DFT results

Ba₂Pt₆BAs (space group No. 166)
functional: DFT (r2SCAN)
resistivity times mean free path along worst axis: 57.6 ×10⁻¹⁶ Ω m²

silver tin telluride (Ag₂Sn₂Te₃) (space group No. 14)
functional: r2SCAN+rVV10
resistivity times mean free path along worst axis: 331 ×10⁻¹⁶ Ω m²

Tb2CoGe2 (space group C2/m)
functional: DFT (r2SCAN)
resistivity times mean free path along worst axis: 42.3 ×10⁻¹⁶ Ω m²

calcium chromium ruthenium phosphide (CaCrRuP₂) (space group No. 119)
functional: DFT (r2SCAN)
resistivity times mean free path along worst axis: 22.4 ×10⁻¹⁶ Ω m²
spin polarisation of current: 33 %

intermetallic Ba₃CuIn₂ (space group No. 15)
functional: DFT (r2SCAN)
resistivity times mean free path along worst axis: 81.2 ×10⁻¹⁶ Ω m²

intermetallic Mg₃In₄Bi₅ (space group No. 12)
functional: r2SCAN+rVV10
resistivity times mean free path along worst axis: 34.6 ×10⁻¹⁶ Ω m²

Ca5ScAu6 (space group Cmmm)
functional: DFT (r2SCAN)
resistivity times mean free path along worst axis: 13.7 ×10⁻¹⁶ Ω m²

strontium lanthanum palladium germanide (Sr₂LaPd₄Ge₄) (space group No. 71)
functional: DFT (r2SCAN)
resistivity times mean free path along worst axis: 52.9 ×10⁻¹⁶ Ω m²

lanthanum rhodium germanide (La₂RhGe₃) (space group No. 191)
functional: DFT (r2SCAN)
resistivity times mean free path along worst axis: 32.0 ×10⁻¹⁶ Ω m²

barium silver arsenide (BaAg₂As₂) (space group No. 139)
functional: DFT (r2SCAN)
resistivity times mean free path along worst axis: 49.2 ×10⁻¹⁶ Ω m²

Pd6GaAl (space group Cmmm)
functional: DFT (r2SCAN)
resistivity times mean free path along worst axis: 14.7 ×10⁻¹⁶ Ω m²

1T-tantalum carbosulfide
functional: r2SCAN+rVV10
resistivity times mean free path along worst axis: 238 ×10⁻¹⁶ Ω m²

intermetallic Sc₃MgZn₄ (space group No. 139)
functional: DFT (r2SCAN)
resistivity times mean free path along worst axis: 23.1 ×10⁻¹⁶ Ω m²

Y₈SnGe₃Te₄ (space group No. 166)
functional: r2SCAN+rVV10
resistivity times mean free path along worst axis: 124 ×10⁻¹⁶ Ω m²

Sr2Cu3Ga (space group Fmmm)
functional: DFT (r2SCAN)
resistivity times mean free path along worst axis: 44.6 ×10⁻¹⁶ Ω m²

intermetallic ZnGa₅Al (space group No. 123)
functional: DFT (r2SCAN)
resistivity times mean free path along worst axis: 10.2 ×10⁻¹⁶ Ω m²